* Ga3AlH12 [R-3m, No. 166]: DFT (PBEsol) static εr 17.4
* monoclinic chromic chloride, ultrathin sheet, 2L: rev-vdW-DF2 (remark: doubtful) reciprocal of the direction-averaged inverse hole effective mass 2.543 m0
* IrWO4 [P21/c, No. 14], (001) facet, 10.4-Å-thick slab: DFT (PBEsol) surface energy per unit area 0.98 J/m^2
* Ga3Al3As4P2 [Cm, No. 8]: WC reciprocal of the direction-averaged inverse hole effective mass 0.206 m0, formation energy referenced to the Cm phases of AlGaAs2 and AlGaP2 11.45 meV atom⁻¹
* Ni2Pd3PtSi3 [Amm2, No. 38], (010) facet, 10.6-Å-thick slab: DFT (PBEsol) avg. NN distance rNN 2.335 Å, slab thickness d between the centres of the outermost atoms 9.366 Å, minimum distance between any two atoms 2.273 Å
* Ti2ZrHfS8 [P3m1, No. 156]: PBE+D3(BJ) calculated energy of the lowest unoccupied state relative to the highest occupied state 0.046 eV
* Cd3SSeTe [P3m1, No. 156]: DFT (PBE) calculated energy of the lowest unoccupied state relative to the highest occupied state 0.045 eV
* NaMgF3 [Pnma], (001) surface, 8.0 Å film: DFT (PBEsol) ionisation energy 7.97 eV